Simulation summary

optB88-vdW//r²SCAN+rVV10 predicts that the reaction Ti(NMe2)4 → Ti(NMe2)3* + NMe2* (Ti(NMe2)4 = tetrakis(dimethylamido)titanium) at a full inhibitor layer of acetic acid (bound by AcOH → C2H3O2* + ½ H2; 7.6 per nm²), less one molecule per cell, on clean Ru(0001) surface (1.57 nm² cell) (remark: not checked against measurements; a surface atom is drawn up, over an unknown barrier; from a constrained structure, not a true saddle) has a transition-state energy (relative to the separated reactants) of 5.28 eV, an activation barrier (from the adsorbed state) of 6.04 eV and a shift of the transition-state energy by the inhibitor (inhibited less uninhibited surface, each at its best site) of 7.56 eV. HSE06-D3(BJ)//r²SCAN+rVV10 predicts that the reaction Ru(tmm)(CO)3 → Ru(tmm)(CO)2* + CO (Ru(tmm)(CO)3 = tricarbonyl(trimethylenemethane)ruthenium) at a full inhibitor layer of HCOOH (bound by HCOOH + OH* → CHO2* + H2O; 4.1 per nm²), less one molecule per cell, on a-SiO2 (4.1 OH/nm²) (1.45 nm² cell) (remark: not checked against measurements; one patch of a glass that a learned potential made; the slab has a lower form) has a transition-state energy (relative to the separated reactants) of 1.29 eV, an activation barrier (from the adsorbed state) of 1.88 eV, a shift of the transition-state energy by the inhibitor (inhibited less uninhibited surface, each at its best site) of 0.35 eV, a reaction energy (from the separated reactants to the adsorbed products) of 1.08 eV and a reaction energy (from the separated reactants to the separated products) of 1.28 eV. r²SCAN+rVV10 predicts that the reaction O-H* + SiH3(NSi2H6) → O-SiH3* + disilazane (first ligand exchange) on hydroxylated monoclinic HfO2(-111), with 2.3 terminal OH and 2.3 bridging OH per nm² (1.31 nm² cell) (remark: this method missed its lab check on barriers; other bonds change too) has a transition-state energy (relative to the separated reactants) of -0.67 eV, a reverse barrier (from the adsorbed products) of 0.35 eV and an overall barrier (largest rise from any state to a later one, desorption included) of 0.47 eV. optB88-vdW//r²SCAN+rVV10 gives the reaction O-H* + SiH3(nBu) → O-SiH2(nBu)* + H2 (SiH3(nBu) = butylsilane) on a-Al2O3 (7.2 OH/nm²) (1.11 nm² cell) (remark: r2SCAN+rVV10 missed its lab check on barriers; a higher saddle may lie on the way; one patch of a glass that a learned potential made; the slab has a lower form) a transition-state energy (relative to the separated reactants) of 0.10 eV. RPBE//r²SCAN+rVV10 predicts that the reaction Mo(PhEt)2 → C16H19Mo* + H* (by C-H scission; Mo(PhEt)2 = bis(ethylbenzene)molybdenum) on clean Pt(111) surface (1.07 nm² cell) (remark: r2SCAN+rVV10 missed its lab check on barriers; a structure isn't fully relaxed; crowded by its periodic images; its electronic state is in doubt) has a transition-state energy (relative to the separated reactants) of 1.83 eV. PBE0-D3(BJ) on r²SCAN+rVV10 geometries gives the reaction Si-H + H2 → Si-H + H2 of one molecule with one Si-H bond in amorphous SiCN:H with a hydrogen content of 39 at.% (simulation cell Si36N22C28H54) (at one 1.5 Å bond picked as typical, with the attacked Si bonded to 1 H, 1 N and 2 C, and the leaving H to 1 Si) (remark: barely checked against measurements; the glass is a bond-switching model; other bonds change too; probably about 0.2 eV too low, to judge by coupled cluster on molecules) a transition-state energy (relative to the free gas and the empty glass) of 2.52 eV and an activation barrier (from the molecule's lowest state beside the bond) of 2.63 eV. rev-vdW-DF2//r²SCAN+rVV10 gives the reaction Ru(tmm)(CO)3 → Ru(tmm)(CO)3* (between the inhibitors; Ru(tmm)(CO)3 = tricarbonyl(trimethylenemethane)ruthenium) at a full inhibitor layer of butanal (bound by butanal → C4H7O* + ½ H2; 4.0 per nm²), less one molecule per cell, on bare W(110) (1.48 nm² cell) (remark: not checked against measurements; the inhibitors move aside, over an unknown barrier; the top may be a constrained point on the way into the layer) a transition-state energy (relative to the separated reactants) of 0.56 eV and an activation barrier (from the adsorbed state) of 1.29 eV. optB88-vdW//r²SCAN+rVV10 predicts that the reaction HfCl4 → HfCl3* + Cl* at a full inhibitor layer of 3-hexyne (bound by hexyne → C6H9* + H*; 2.6 per nm²), less one molecule per cell, on bare C54-TiSi2(001) (1.57 nm² cell) (remark: not checked against measurements; from a constrained structure, not a true saddle; the slab has a lower form) has a transition-state energy (relative to the separated reactants) of -2.27 eV, an activation barrier (from the adsorbed state) of 0.86 eV and a shift of the transition-state energy by the inhibitor (inhibited less uninhibited surface, each at its best site) of 0.94 eV.